Computed values

amorphous In-Ga-Zn oxide (In:Ga:Zn = 3:1:1), In atom (bonded to 5 O; 3.24 Å from the defect) at an O vacancy (charge +2; the missing O was bonded to 1 In, 1 Ga and 1 Zn; nearest metals In at 2.1 Å, Ga at 2.1 Å, Zn at 2.4 Å, In at 3.2 Å and Ga at 3.3 Å) / DFT-r2SCAN (remark: not checked against measurements; a learned potential made the glass; without the cell's charged background, about 0.2 eV higher per unit of positive charge; with the core hole its sign may differ) / In 1s BE shift (initial state only) vs. mean In BE of the defect-free film 0.34 eV / defect-induced initial-state shift in the In 1s binding energy of the same atom -0.15 eV
a-Ga-Zn-O (cation ratio Ga:Zn = 2:1), H atom (of a hydroxyl; nearest O at 0.971 and 2.19 Å; its O has Ga at 1.94 Å (which has 3 O), Zn at 2.10 Å (4 O), Zn at 2.12 Å (4 O)) at interstitial H (charge -1; as a hydroxyl; nearest metals Ga at 2.4 Å, Zn at 2.5 Å, Ga at 2.7 Å, Zn at 2.8 Å and Ga at 2.9 Å) / DFT-r2SCAN (remark: such values missed their lab check, which had only other elements; a learned potential made the glass; metals trap two of the electrons; includes a lasting rearrangement of the glass) / ²H C_Q 0.285 MHz / electric field gradient asymmetry parameter 0.06
the gas-phase ion-pair formation e⁻ + GaMe3(thf) → GaMe2(thf)⁺ + CH3⁻ + e⁻, thf: tetrahydrofuran / r2SCAN-D4//ωB97X-D3(BJ) (remark: not checked against measurements) / thermochemical onset at 0 K 7.94 eV
ordered ZnSe0.25S0.75 in P-43m, no. 215, point defect Ru_i, ordered phase of the alloy / r2SCAN with HSE06 band edges (remark: a lower state may be missing; such peaks were too low in GaN) / PL peak position for radiative electron capture by the +2 charge state 1.29 eV
AlN, C_N-O_N associate, charge +1, spin 1/2, about C1 symmetry, nucleus: Al with 3 N at 1.86 to 1.89 Å and 1 C at 2.04 Å, 2.04 Å from the atom with the most spin / DFT-HSE06 / ²⁷Al C_Q 10.9 MHz / asymmetry parameter η 0.33 / atomic spin population (Voronoi partitioning) 0.087 electrons / integrated s spin density inside the atomic PAW sphere 0.007 electrons / PAW-sphere p spin population of the atom 0.041 electrons / d-projected spin magnetization within the atom's PAW sphere 0.016 electrons
amorphous SiO2 with 4.1 OH per nm², band of the Si-O stretch of OH bonded to Si (mixed with the bend of OH bonded to Si; motion of the slab's own bonds; the higher in wavenumber of 2 such; one mode per cell) at the reacting site after the step O-H* + SiCl4 → O-SiCl3* + HCl, 1.5 nm² cell / DFT-PBEsol (remark: not checked against measurements; one small patch, and a learned potential made the glass; another conformer than in r2SCAN+rVV10; the product may have lower forms; less sure, as it couples to atoms that were held) / absolute IR intensity A per cell (E-field perpendicular to the surface) 0.0 km/mol
reaction Ru(EtCp)(dmpd)* → Ru(EtCp)* + dmpd* on Ru(0001) precovered with 7.5 CO per nm², 1.59 nm² cell, dmpd: 2,4-dimethylpentadienyl / harmonic transition-state theory on optB88-vdW//rev-vdW-DF2 (remark: the same calculation in rev-vdW-DF2 missed its lab check on clean surfaces' barriers; the barrier may be too high, as the path starts above the reactants' lowest state; any barrier to entering the layer is left out; DFT didn't follow the whole path; may be too fast, as any rise to the separated fragments isn't counted) / log10 of the probability of reaction per impinging gas molecule at 300 °C, provided the layer does not block it -6.7
gaseous CoCp(thf), name: (cyclopentadienyl)(tetrahydrofuran)cobalt / ωB97M-V//ωB97X-D3(BJ) (remark: the ion is at best metastable) / Co 4s component of the MO hosting the attached electron after dissociation of the anion 76 % / fraction of the fragmented anion's excess-electron orbital lying outside the occupied free-atom shells 19 % / ⟨r²⟩^(1/2) of the extra electron's orbital in the dissociated anion 2.2 angstrom
H interstitial near the interface between Al2O3 and As-terminated GaAs(001), 7.3 Å into the GaAs from interface 2, the lower As-terminated (001) face of GaAs against Al2O3, bonded to 1 As + 1 Ga at charge +1, bonded to 1 Ga at charge -1 / HISS (remark: one site in one model; its depth differs with its charge; the same calculation in HSE06 missed its lab check) / E(+1/-1) − E_V, with E_V of GaAs 1.07 eV
ordered Mg0.5Zn0.5Se in P-4m2, no. 115, point defect Ir_Zn, chemically ordered alloy, elemental reservoirs (Δμ_i = 0 for all species) / DFT-HSE06 (remark: a hybrid suits this metal reservoir poorly; not checked against measurements) / formation energy (E_F = E_g/2) 3.45 eV / equilibrium charge state for a mid-gap Fermi level 0.00 e / E_f(q = +2, E_F = E_VBM) 2.20 eV / E_f(q = +1, E_F = E_VBM) 2.48 eV / E_f(q = 0, E_F = E_VBM) 3.45 eV / E_f(q = -1, E_F = E_VBM) 5.86 eV
an extra O atom in amorphous TaB2, in one cell, at the highest saddle of the easiest endless path, with nearby atoms B 1.40, Ta 1.99, Ta 2.03 Å away, without zero-point energy / DFT-r2SCAN (remark: not checked against measurements; an unconverged hop may be higher; for H in metallic glasses such barriers are mostly above the measured ones; a learned potential made the glass) / per-atom permeation barrier with respect to gaseous triplet O2 0.09 eV / diffusivity activation energy (E_a) 2.61 eV
quartz-type GeO2, point defect V_O, M_tot = 1 μ_B at q = +1, M_tot = 0 μ_B at q = 0, metastable state at q = +1 / DFT-r2SCAN (remark: one charge is never the lowest (negative U); such values missed their lab check) / effective phonon energy at charge +1, +1/0 configuration coordinate 17 meV / E_rel (q = 0, from the q = +1 geometry) 1.61 eV / S (q = 0, from the q = +1 geometry) 47 / effective phonon energy at charge 0, +1/0 configuration coordinate 30 meV / spectral width of the emission at T = 0 K (e⁻ capture, initial q = +1) 0.57 eV
Ge, As_Ge-B_Ge associate, C_3v configuration in the 0 charge state, lattice constants fixed at measured values / DFT-HSE06 / average B–Ge bond length (3 bonds of the defect B, 64-site supercell, single k-point) 2.155 angstrom
amorphous In-Zn oxide (In:Zn = 1:3), 81 O atoms, defect-free, quenched sample 5 / r2SCAN with semicore states (remark: such values missed their lab check; a learned potential made the glass) / average absolute nuclear quadrupole coupling constant C_Q of ¹⁷O across all sites 2.36 MHz / ⟨abs(C_Q)⟩ of ¹⁷O over the 9 sites with 3 metal–O bonds each 3.89 MHz / ⟨abs(C_Q)⟩ of ¹⁷O over the 68 sites with 4 metal–O bonds each 2.17 MHz / ⟨abs(C_Q)⟩ of ¹⁷O over the 4 sites with 5 metal–O bonds each 2.16 MHz
amorphous Ga2O3, O atom (bonded to 3 Ga; 3.48 Å from the defect) at interstitial H (charge -1; as a hydroxyl; nearest metals Ga at 2.5 Å, Ga at 2.5 Å, Ga at 2.8 Å, Ga at 2.9 Å and Ga at 3.1 Å) / HSE06 on r2SCAN geometries (remark: such values missed their lab check; a learned potential made the glass; metals trap two of the electrons) / C_Q(¹⁷O) 4.75 MHz
pair of identically oriented GaS monolayers stacked as AbbA BccB, with -4% biaxial strain applied, stacking notation starts at the bottom, capitals mark anions / DFT (LDA) (remark: not checked against measurements) / VBM energy with the top-side vacuum level set to zero -6.377 eV / CB edge position vs. top vacuum level -4.127 eV